Calculations on neutral antisite Pd on the Sc sublattice (Pd_{Sc}) (8-fold site) in Sc4Pd2CuGa [#166] (32-atom cell, from the pure elements) with GGA-PBEsol yield a defect formation enthalpy ΔH_f of 0.37 eV. Calculations on TmAl2 [Fd-3m] with GGA-PBEsol yield a near-Fermi-level density of states (DOS, window half-width ≈ 0.4 eV) of 2.737 states/eV per atom, a spin polarization near the Fermi level of -79.59 % and a largest single-site spin moment (m_max) of 1.323 μ_B. Calculations on Heusler Co2FeSi with PBEsol+DMFT yield a largest long-lived d-shell local moment in the paramagnetic state of 2.518 μ_B and a largest equal-time local magnetic moment of any d shell of 2.724 μ_B. Calculations on CoCuSn2 [#187] with GGA-PBEsol yield a bulk modulus K of 115 GPa. With HSE, we obtain for N substituting for Se in AgIn5S4Se4 [P-42m] (1 in 8) a theoretical maximum bandgap in the neighbourhood of the Fermi energy of 1.062 eV, a theoretical highest occupied to lowest unoccupied eigenvalue gap of 1.062 eV, a total spin magnetic moment of the cell of 1 μ_B and a largest single-site spin moment (m_max) of 0.749 μ_B. Calculations on HfS2 [Cmc21] with r2SCAN+D3(BJ) yield a cell parameter a of 3.623 Å, a unit-cell edge length b of 6.272 Å, a length of lattice vector c of 11.85 Å, a crystallographic density D_x of 5.984 g/cc, a mean nearest-neighbor separation of 2.534 Å and an average nearest-neighbor distance around Hf (CN = 6) of 2.534 Å. When HfS2 (hexagonal, P-3m1) is measured, the density is 6.03 g/cm³ (theoretical density). With r²SCAN, we obtain for V3C2 [#127] a near-Fermi-level density of states (DOS, window half-width ≈ 0.4 eV) of 0.483 states/eV per atom, a shear modulus (VRH average) of 182.2 GPa, an isotropic Young's modulus in the Voigt–Reuss–Hill (VRH) scheme of 454.8 GPa, a second-order elastic constant C11 of 565.4 GPa, a second-order elastic constant C12 of 161.5 GPa and a second-order elastic constant C13 of 182.0 GPa. Calculations on SrAg2Al2 [#139] with rev-vdW-DF2 yield a theoretical bandgap energy of 0.00 eV. With GGA-PBEsol, we obtain for the MoRh3Zn2(110) surface [#123] (8.0 Å film) a vacuum work function of 4.84 eV. With LDA+SOC, we obtain for N substituting for C in Ti2CSb [R-3m] (1 in 7) a near-Fermi-level density of states (DOS, window half-width ≈ 0.4 eV) of 0.826 states/eV per atom. Calculations on Be2MgZnGe4N8 [#6] with r²SCAN yield a mean atomic volume of 10.4 A^3/atom. Calculations on Mo5S7SeTe2 [#8] with SevenNet-l3i5+D3(BJ) (machine-learned potential) (remark: without LO-TO splitting) yield a highest Γ-point phonon frequency of 428 cm⁻¹. With optB88-vdW, we obtain for the Pb3Sn2SeTe4(110) surface [#139] (12.6 Å film) a surface energy γ of 0.28 J/m². Calculations on a P-on-C substitution (P_{C}) (site 2 of 4) in Si3C2Sn [#156] (1 in 12) with r²SCAN yield a near-Fermi-level density of states (DOS, window half-width ≈ 0.4 eV) of 0.091 states/eV per atom. With r²SCAN, we obtain for the Y4AuCu2Zn(10-10) surface [#166] (7.1 Å film) a mean nearest-neighbor separation of 2.898 Å, a film thickness (nucleus to nucleus) of 5.659 Å and a minimum interatomic distance of 2.758 Å. Calculations on a neutral Mg vacancy (site 3 of 3) in CaMg6ZnO8 [P4/mmm] (32-atom cell) with DD-RSH-CAM yield a theoretical maximum bandgap in the neighbourhood of the Fermi energy of 4.286 eV and a largest single-site spin moment (m_max) of 0.683 μ_B. Calculations on Hf substituting for Ta (site 1 of 2) in TaIr [Pmma] (1 in 12) with MS-PBEl (remark: doubtful: it includes the strain energy of another functional's geometry) yield a ΔE_sub of -0.30 eV. Calculations on a Sn-on-Al substitution (Sn_{Al}) (6-fold site) in La3NiAl5 [#189] (10% Sn) with r²SCAN yield a near-Fermi-level density of states (DOS, window half-width ≈ 0.4 eV) of 0.574 states/eV per atom. Calculations on the Mg2C3(010) surface [#12] (11.6 Å film) with r²SCAN yield a surface energy γ of 0.77 J/m². With SCAN, we obtain for LuB2C2 [#127] (remark: doubtful: it includes the strain energy of another functional's geometry) a ΔH_f of -0.51 eV per atom. Calculations on Fe2BiSb3F16 [#8] with HSE yield a crystallographic density D_x of 4.860 g/cc, a mean nearest-neighbor separation of 2.044 Å, a cell parameter a of 11.59 Å, a unit-cell edge length b of 7.151 Å, a length of lattice vector c of 9.746 Å and a conventional-cell β of 123.1 deg. With MS0, we obtain for a neutral Ag vacancy defect (Vac_{Ag}) in Y4Ag [#87] (25-atom cell) a near-Fermi-level density of states (DOS, window half-width ≈ 0.4 eV) of 1.343 states/eV per atom. With PBEsol+D3(BJ), we obtain for CsPbBiCl6 [#149] an average electron effective mass of 0.87 m₀. With GGA-PBEsol, we obtain for MoRuNi [#11] a minimum optical phonon frequency ω_min at the Γ point (imaginary modes negative) of 152.2 cm⁻¹.